[r²SCAN] MgRh2Sn2 (No. 127): bandgap calculated with spin–orbit coupling (SOC) = 0.00 eV